First-principles data

Task: estimate the r2SCAN result for a neutral Pd vacancy (site 3 of 4) in Nb2PtPd9 [P4/mmm] (24-atom cell).
Answer: density of states within about 0.4 eV of the Fermi level 0.495 states/eV per atom

Task: estimate the PBEsol result for V_Ge[0] (site 2 of 2) in tetragonal MgRh4Ge6 [No. 121] (33-atom cell).
Answer: density of states within about 0.4 eV of the Fermi level 0.288 states/eV per atom

Q: What does r2SCAN give for Ge_Cu in fcc Cu (1 in 27)?
A: The density of states within about 0.4 eV of the Fermi level is 0.303 states/eV per atom.

Task: estimate the HSE06 result for Nb_Sc in rhombohedral Sc2MoAl3 [No. 166] (1 in 16).
Answer: density of states within about 0.4 eV of the Fermi level 0.511 states/eV per atom